Simulation summary

Within HSE06 on r2SCAN geometries, an O atom (bonded to 3 Ga at 1.85 to 1.99 Å) in non-crystalline Ga2O3 (pristine structure from quench run 7) (remark: such values missed their lab check; a learned potential made the glass) is found to have a C_Q(¹⁷O) of 5.25 MHz.
Within r2SCAN ΔSCF, a substitutional scandium impurity at the hafnium site (ScHf) in HfSiO4 in I41/amd (charge -1, atom: Hf with 8 O at 2.07 to 2.29 Å, 3.6 Å from the defect) (remark: such values missed their lab check, which had only other elements; the frozen core may make Hf's shifts 10 to 20% too large) is found to have a ΔBE(Hf 4f) vs. defect-free bulk of -0.36 eV, an initial-state component of the hafnium 4f XPS chemical shift, referenced to the defect-free host of -0.37 eV and a ΔE_B(Hf 4f) due to final-state effects (vs. the pristine host) of 0.01 eV.
Within rev-vdW-DF2, the band of the bend of SiH bonded to three Si (4 modes per cell) at the reacting site before the step Cl* + H* → HCl(g) (at two bonded surface atoms (Si-Cl and Ge-H)) on otherwise H-covered Si(110) (1.3 nm² cell) (remark: not checked against measurements) is found to have an infrared intensity per cell for polarization perpendicular to the surface of 1.7 km/mol.
the step HCHO* → HCO* + H* on hfac-precovered Ru(0001) (1.3 hfac/nm²) (1.59 nm² cell, hfac: hexafluoroacetylacetonate) was studied in RPBE//rev-vdW-DF2 (remark: the clean surface's cell may differ in width), where its ΔE_TS relative to the clean surface (gas-phase reference for both) equals -0.01 eV.
interstitial H near the Si3N4/Si(111) interface (site in a-Si3N4 at 0.1 Å from interface no. 2, bound to 1 N in the +1 state and to 1 Si in the -1 state) was studied in HSE06 (remark: one site in one model; this method missed its lab check), where its isotropic hyperfine coupling constant A_iso of the 29Si nucleus with the most spin density, charge state 0 equals -260.2 MHz.
Within r2SCAN, a Zn atom (bonded to 4 O; to 3 O without the defect; 2.48 Å from the defect) at interstitial H (charge -1; as a hydroxyl; nearest metals Zn at 2.4 Å, Zn at 2.5 Å, Zn at 2.5 Å, Ga at 2.5 Å and Zn at 2.9 Å) in a-In–Ga–Zn–O with cation ratio In:Ga:Zn = 1:1:2 (remark: not checked against measurements; a learned potential made the glass; it may ionize in a larger cell; metals trap two of the electrons, and in HSE06 such forms are almost never as stable as charge +1; without the cell's charged background, about 0.2 eV higher per unit of positive charge; with the core hole its sign may differ) is found to have a Zn 1s binding energy shift in the initial-state approximation, relative to the Zn mean in the pristine film of 0.07 eV and an initial-state zinc 1s core-electron binding energy minus that of the same atom without the defect of -0.49 eV.
A pair made of a substitutional aluminum impurity at the zinc site and a substitutional sodium impurity at the zinc site (AlZn–NaZn) in zinc blende ZnS (charge 0, Cs symmetry, local vibrational mode: the 3rd highest of 5 found about its light atoms) was studied in r2SCAN (remark: the defect has a further local mode, which wasn't calculated), where its harmonic wavenumber equals 422 cm⁻¹ and its harmonic mode frequency ω (64-site supercell, Brillouin zone sampled at one point) equals 422 cm⁻¹.
Within r2SCAN, a Ge dangling bond (backed by two O and one Ge) near the interface of GeO2 on Ge(001) (model 2) (1.1 Å into the amorphous GeO2 from interface 1, total charge 0, reaction: Ge-H + H′2 → Ge-H′ + HH′) (remark: one path at one site in one model; only H's modes are counted; not checked against measurements) is found to have a ZPE correction to the forward barrier (H) of -0.027 eV, a zero-point energy contribution to the forward reaction barrier for deuterium of -0.019 eV, a zero-point contribution to the barrier of the back reaction with hydrogen of -0.075 eV, a zero-point vibrational energy correction to the reverse activation barrier, deuterium isotope of -0.053 eV, a zero-point energy correction to the reaction energy, with hydrogen of 0.048 eV and a zero-point energy contribution to ΔE of reaction, with deuterium of 0.034 eV.
silicon cluster Si(SiH3)2(OH)-H: Si-H cleavage by aqueous HF with H3O⁺ (extra explicit H2O: 3, etchant: 1 mol/L, preassociated, mechanism: associative) was studied in PBE0-D3(BJ)/SMD//B3LYP-D4 (remark: this method missed its lab check), where its Gibbs free energy barrier at 25 °C (largest rise from the reactants or any preceding minimum) equals 64.4 kJ/mol and its common logarithm of the transition-state theory (TST) rate per bond per second with 1 molar pre-associated etchant at 25 °C equals 1.5.
Nb-for-Ru substitution in amorphous Ru37Ta37N26 (mean of the per-site values) was studied in RPBE on r2SCAN geometries (remark: not checked against measurements; a learned potential made the glass; only 2 sites gave a value), where its substitution energy with bulk Nb and bulk Ru as reference states equals 0.00 eV.
An O atom (bonded to 4 Zn; 2.67 Å from the defect) at interstitial H (charge -1; as H on metal; nearest metals Ga at 1.5 Å, Zn at 2.1 Å, Ga at 2.7 Å, Zn at 2.9 Å and Ga at 3.1 Å) in amorphous Ga-Zn-O with Ga:Zn = 1:1 was studied in LAK on r2SCAN geometries (remark: such values missed their lab check; a learned potential made the glass; usually not the lowest form at this charge), where its C_Q(¹⁷O) equals 3.10 MHz.
Within DD-PBE0 on HSE06 geometries, a pair made of a substitutional zinc impurity at the gallium site and the hydrogen interstitial (Zn_Ga–H_i) in GaP (charge -1, spin 1/2, about Cs symmetry, nucleus: Ga with 4 P at 2.34 to 2.37 Å and 1 H at 2.54 Å, 3.85 Å from the atom with the most spin, mean of 2 alike) (remark: this charge is never the stable one; the isotropic part lacks core polarization) is found to have a gallium-69 contact hyperfine constant of 193 MHz and a dipolar hyperfine coupling T(⁶⁹Ga) (A∥ = A_iso + 2T) of 3.58 MHz.
Within PBEsol ΔSCF on r2SCAN geometries, a Hf atom (bonded to 6 O at 2.05 to 2.26 Å and 1 N at 2.09 Å; bonded to the added N; 3.2 Å into the monoclinic HfO2(010) from the electrode's outer plane) at N on O's site (1.7 Å into the monoclinic HfO2(010) from the electrode's outer plane) in a stack of monoclinic HfO2(010) between Mo(110) electrodes with 5.6 more O per nm² (remark: atoms' shifts narrowly missed their lab check; one small model of the interface; the frozen core made Hf's shifts 21% too large in test molecules) is found to have a Hf 4f core-level shift relative to the same atom in the defect-free structure of -0.32 eV, an initial-state Hf 4f binding energy shift relative to the same atom in the defect-free structure of -0.20 eV and a final-state relaxation contribution to the Hf 4f BE shift vs. the same atom with no defect of -0.12 eV.
Within r2SCAN+rVV10, the ligand transfer F* + SiCl2(CH3)2 → Cl* + SiFCl(CH3)2, which hands Cl to a top Hf atom (originally bonded to 6 F) on HfF4 surface with (-111) orientation (1.78 nm² slab cell) is found to have a q_TS(Hf) of the reacting atom (Bader) of 2.87 e, a q_TS(F) of the reacting atom (Bader) of -0.81 e, a q_TS(Si) of the reacting atom (Bader) of 2.95 e and a q_TS(Cl) of the reacting atom (Bader) of -0.68 e.
The reaction Cl* → Cl(g) (desorption of a radical) at a surface In atom at the trench's edge on otherwise clean InAs(001)-β2(2×4) (a neighbouring As bears nothing, 2.96 nm² cell) was studied in rev-vdW-DF2//r2SCAN+rVV10 (remark: not checked against measurements), where its desorption energy equals 2.67 eV.
the reactant complex of the gas-phase insertion TaH3Cp2 + SiCl2 → TaH2(SiHCl2)Cp2 (singlet) was studied in PBE0-D3(BJ)//ωB97X-D3(BJ) (remark: not checked against measurements), where its ΔH(298 K) relative to separated reactants equals -94.4 kJ/mol.